the reaction Ru(C2H5)Cp(CO)2* → Ru(C2H5)Cp(CO)* + CO* on Ru(10-11)
functional: rev-vdW-DF2
remark: the saddle is mainly another motion than the bond's breaking
Ru-C distance in the transition state (breaking bond): 2.17 Å
magnitude of the transition state's imaginary frequency (rigid slab): 26 cm-1
net Bader charge on the adsorbate in the transition state: -0.86 e
zero-point correction to the forward barrier: -0.01 eV